[DFT-HSE06] Y2ZrAs3 [I4/mmm, No. 139]: density of states within about 0.2 eV of the Fermi level = 0.241 states/eV per atom
[DFT-PBEsol] Hf2ZrC2N [P-3m1, No. 164], (11-20) surface plane, 6.5 Å slab: density of states within about 0.2 eV of the Fermi level = 0.472 states/eV per atom